Computed values

ordered Ge2.5Si0.5C in No. 160, -2% biaxial strain in the (0001) plane
functional: PBE
electronic density of states near the Fermi level (within about 0.2 eV): 0.137 states/eV per atom
elastic strain energy: 8.035 meV per atom
average in-plane stress (σ_xx + σ_yy)/2 (tensile > 0): -3.611 GPa

SrCd2Ag in No. 123, on the lattice of SrIn2Ag
functional: PBE+D4
remark: doubtful
electronic density of states near the Fermi level (within about 0.2 eV): 0.478 states/eV per atom

Al3AsS3 in R3m
functional: revPBE
electronic density of states near the Fermi level (within about 0.2 eV): 0.434 states/eV per atom

hcp Al in No. 194
functional: revPBE
electronic density of states near the Fermi level (within about 0.2 eV): 0.420 states/eV per atom
Fermi-surface average of v_F: 14.75 10⁵ m/s
G_VRH: 24.06 GPa
VRH-averaged elastic modulus E: 65.39 GPa
elastic constant C11: 129.8 GPa
elastic constant C12: 62.28 GPa
experiment: Al (Fm-3m): shear modulus 26 GPa (typical value); Al (fcc, Fm-3m): Young's modulus 70 GPa

TiNbSi2 in No. 47, +3% uniaxial strain along [010]
functional: r²SCAN
electronic density of states near the Fermi level (within about 0.2 eV): 0.558 states/eV per atom
Fermi-surface average of v_F: 4.876 10⁵ m/s
elastic strain energy: 6.124 meV per atom
uniaxial stress σ (positive in tension): 4.277 GPa

PdCuIn4 in I422
functional: PBEsol
electronic density of states near the Fermi level (within about 0.2 eV): 0.418 states/eV per atom

GaBi in No. 166
functional: LDA
electronic density of states near the Fermi level (within about 0.2 eV): 0.534 states/eV per atom
relative energy E_rel vs. the CsCl-type polymorph: 52.11 meV per atom

ordered Sn0.5Ge0.4Si0.1 in No. 8, +3% uniaxial strain along [010], other dimensions held
functional: LDA
electronic density of states near the Fermi level (within about 0.2 eV): 0.089 states/eV per atom
elastic strain energy: 7.910 meV per atom
uniaxial stress σ (positive in tension): 3.028 GPa

PbZnTe2 in No. 166
functional: PBEsol
electronic density of states near the Fermi level (within about 0.2 eV): 0.206 states/eV per atom
Fermi-surface average of v_F: 6.051 10⁵ m/s

ordered GaP0.5Sb0.5 in No. 123
functional: MS2
electronic density of states near the Fermi level (within about 0.2 eV): 0.528 states/eV per atom
Fermi-surface average of v_F: 8.130 10⁵ m/s

VW3 in No. 65, +1% biaxial strain in the (001) plane
functional: PBEsol
electronic density of states near the Fermi level (within about 0.2 eV): 0.482 states/eV per atom
elastic strain energy: 4.279 meV per atom
average in-plane stress (σ_xx + σ_yy)/2 (tensile > 0): 4.481 GPa

ordered Ta0.5Nb0.5O2 in No. 65
functional: revTPSS
electronic density of states near the Fermi level (within about 0.2 eV): 0.472 states/eV per atom

Y3Ti3Al2C2 in No. 99
functional: r2SCAN+D3(BJ)
electronic density of states near the Fermi level (within about 0.2 eV): 0.657 states/eV per atom

MoAlB MAB phase, at 15 GPa
functional: SCAN
electronic density of states near the Fermi level (within about 0.2 eV): 0.201 states/eV per atom

PtCu4 in No. 166, +1% biaxial strain in the (0001) plane
functional: PBEsol
electronic density of states near the Fermi level (within about 0.2 eV): 0.340 states/eV per atom
elastic strain energy: 2.652 meV per atom
average in-plane stress (σ_xx + σ_yy)/2 (tensile > 0): 3.448 GPa

PtAg in No. 187, +2.25% uniaxial strain along [0001]
functional: PBE
electronic density of states near the Fermi level (within about 0.2 eV): 0.386 states/eV per atom
Fermi-surface average of v_F: 8.955 10⁵ m/s

NiGe2 in P-3m1
functional: PBEsol
electronic density of states near the Fermi level (within about 0.2 eV): 0.352 states/eV per atom

ordered PdGe0.5Si0.5 in No. 11
functional: SCAN
electronic density of states near the Fermi level (within about 0.2 eV): 0.239 states/eV per atom

ordered Ni2Ge0.5Sn0.5 in No. 187
functional: LDA (VWN)
electronic density of states near the Fermi level (within about 0.2 eV): 0.628 states/eV per atom

Sn2GeC in No. 115, at 2 GPa
functional: LDA
electronic density of states near the Fermi level (within about 0.2 eV): 0.122 states/eV per atom

PtNi2Si6 in No. 164
functional: PBE
electronic density of states near the Fermi level (within about 0.2 eV): 0.309 states/eV per atom

TaVC2 in No. 123
functional: r²SCAN
electronic density of states near the Fermi level (within about 0.2 eV): 0.484 states/eV per atom
Fermi-surface average of v_F: 5.420 10⁵ m/s
G_VRH: 224.0 GPa
VRH-averaged elastic modulus E: 545.7 GPa
elastic constant C11: 620.4 GPa
elastic constant C12: 206.1 GPa

Ti2AuCu in No. 99
functional: LDA
electronic density of states near the Fermi level (within about 0.2 eV): 0.545 states/eV per atom
Fermi-surface average of v_F: 4.027 10⁵ m/s

PbPdO2 in Imma, -0.75% uniaxial strain along [001]
functional: r²SCAN
remark: doubtful
electronic density of states near the Fermi level (within about 0.2 eV): 0.027 states/eV per atom